r2SCAN predicts that ScYZr [P3m1] has a wavenumber of the lowest-lying optical phonon at the Brillouin zone centre (negative if imaginary) of 53.55 cm⁻¹.